Calculated properties

Calculations on wurtzite ZnO doped with 25% Ca on the cation sites ((0001) film at -2% biaxial strain, one quasi-random Zn36Ca12O48 cell) with r²SCAN (remark: not checked against measurements) yield a static k value perpendicular to the c-axis at fixed strain of 8.22 and a static dielectric constant parallel to c at constant strain, ε$_{∥}$^S of 9.44.

With r2SCAN+rVV10, we obtain for wurtzite ZnS doped with 4.17% Mg on the cation sites (stress-free, one quasi-random Zn46Mg2S48 cell) (remark: not checked against measurements) a static k value perpendicular to the c-axis at fixed strain of 8.07, a static dielectric constant parallel to c at constant strain, ε$_{∥}$^S of 8.55, an in-plane optical dielectric constant (perpendicular to c) of 5.32 and an ε$_{∞}$,∥ of 5.43.